Computed values

polar orthorhombic Hf0.5Zr0.5O2 (space group 29) with cation-site Sm at 6.25% and compensating O vacancies on 1.56% of the O sublattice, unstressed, one Hf15Zr15Sm2O63 SQS, uniform polarization inversion, polar → tetragonal → reversed polar by HSE06 on r²SCAN+rVV10 geometries (remark: the tetragonal structure is distorted; 4f levels left out) -> calculated band gap Eg (at the transition state) 5.2 eV
monoclinic HfO2 (P21/c), epitaxial constraint: polar phase (111), biaxial strain +1%, orientation chosen by lowest energy for this phase by LDA (remark: not checked against measurements) -> calculated band gap Eg 4.2 eV
zirconium-doped Pca2_1 HfO2 (75% of cation sites) with the dopants filling neighbouring cation planes perpendicular to the polar c axis successively, stress: 0, cell: Zr24Hf8O64, polarization reversal path: lowest found without constraints, formula units switched: 32 by HSE06 on r²SCAN+rVV10 geometries -> calculated band gap Eg (at the transition state) 5.9 eV
Ba:HfO2 in the antipolar Pbca phase, 3.12 cation% Ba, with compensating V_O on 1.56% of O sites, coherent with the (111) plane of the polar phase at -2% biaxial strain, in its own most stable orientation, one SQS supercell (Hf31BaO63) by HSE06 on r²SCAN+rVV10 geometries (remark: not checked against measurements) -> calculated band gap Eg (counting any defect levels) 5.8 eV
polar orthorhombic Hf0.5Zr0.5O2 (space group 29) with cation-site Gd at 6.25% and compensating O vacancies on 1.56% of the O sublattice, (111) epitaxial film, +2% biaxial strain, alloy modeled by one Hf15Zr15Gd2O63 SQS by HSE06 on r²SCAN+rVV10 geometries (remark: not checked against measurements; 4f levels left out) -> calculated band gap Eg (counting any defect levels) 4.9 eV
cerium-doped ZrO2, monoclinic P21/c polymorph, 6.25% cation-site doping, coherent with the (111) plane of the polar phase at +3% biaxial strain, in its own most stable orientation, one SQS supercell (Zr30Ce2O64) by HSE06 on r²SCAN+rVV10 geometries (remark: not checked against measurements) -> calculated band gap Eg (counting any defect levels) 4.2 eV
anatase TiO2 with 1 Sr for Ti and 2 F for O in 16 formula units, lowest arrangement found, stress-free, space group P-4m2 by HSE06 on r²SCAN+rVV10 geometries (remark: not checked against measurements) -> calculated band gap Eg 3.7 eV
Ruddlesden-Popper Sr4Ti3O10 with 1 Al for Ti and 1 Nb for Ti in 2 formula units, lowest arrangement found, stress-free, space group Cmmm by HSE06 on r²SCAN+rVV10 geometries (remark: not checked against measurements) -> calculated band gap Eg 3.4 eV